[r²SCAN] tetragonal Ta₈Sr₂O₁₁ [I4/mmm, No. 139], He interstitial defect: binding energy for single-He insertion = -1.32 eV, excess volume of the cell with one added He atom over the pristine cell = 3.8 Å³, change in total cell magnetisation on addition of one helium atom = 0.00 μ_B
[r²SCAN] L12 zirconium trialuminide [Pm3̄m, No. 221], He interstitial defect: binding energy for single-He insertion = -2.66 eV, excess volume of the cell with one added He atom over the pristine cell = 8.3 Å³, change in total cell magnetisation on addition of one helium atom = 0.00 μ_B
[r²SCAN] tetragonal ordered Ge₀.₂₅Si₀.₇₅ [P4̄m2, No. 115], He interstitial defect: binding energy for single-He insertion = -1.07 eV, excess volume of the cell with one added He atom over the pristine cell = 4.3 Å³, change in total cell magnetisation on addition of one helium atom = 0.00 μ_B
[r²SCAN] monoclinic VMgSi₂O₆ [C2/c, No. 15], He interstitial defect (remark: in a cell of 20 atoms): binding energy for single-He insertion = -0.87 eV, excess volume of the cell with one added He atom over the pristine cell = 4.4 Å³
[r²SCAN] monoclinic RhTa₅ [C2/m, No. 12], He interstitial defect: binding energy for single-He insertion = -4.01 eV, excess volume of the cell with one added He atom over the pristine cell = 7.3 Å³, change in total cell magnetisation on addition of one helium atom = 0.00 μ_B
[r²SCAN] Ti8C3N2 [C2/m], interstitial He: binding energy for single-He insertion = -2.56 eV, excess volume of the cell with one added He atom over the pristine cell = 4.7 Å³, change in total cell magnetisation on addition of one helium atom = 0.00 μ_B
[r²SCAN] orthorhombic Al₂NiSr [Cmcm, No. 63], He interstitial defect (remark: in a cell of 16 atoms): binding energy for single-He insertion = -1.17 eV, excess volume of the cell with one added He atom over the pristine cell = 8.1 Å³
[r²SCAN] Zr4AlC3 [P63/mmc], interstitial He: binding energy for single-He insertion = -2.08 eV, excess volume of the cell with one added He atom over the pristine cell = 4.0 Å³, change in total cell magnetisation on addition of one helium atom = 0.00 μ_B
[r²SCAN] hexagonal Al₁₂Pd₇La₂ [P6̄, No. 174], He interstitial defect (remark: in a cell of 42 atoms): binding energy for single-He insertion = -1.78 eV, excess volume of the cell with one added He atom over the pristine cell = 4.0 Å³
[r²SCAN] Co2Al5 [P63/mmc], interstitial He: binding energy for single-He insertion = -2.64 eV, excess volume of the cell with one added He atom over the pristine cell = 6.9 Å³, change in total cell magnetisation on addition of one helium atom = 0.00 μ_B
[r²SCAN] rock-salt SnAs [Fm-3m], interstitial He (remark: in a cell of 16 atoms): binding energy for single-He insertion = -1.25 eV, excess volume of the cell with one added He atom over the pristine cell = 53.7 Å³
[r²SCAN] cubic Zn₇Mo [Fm3̄m, No. 225], He interstitial defect (remark: with one Zn atom pushed out of its site, with the framework broken): binding energy for single-He insertion = -2.32 eV